formula	space group	functional	remark	result
La2CdPb	Amm2	r2SCAN	doubtful: it includes the strain energy of another functional's geometry	formation energy per atom -0.57 eV atom⁻¹
GeBi2Se2Te2	R3m	HSE06	doubtful: the step to a band edge, which was taken from another method's bands, may not hold here	calculated electronic band gap 0.28 eV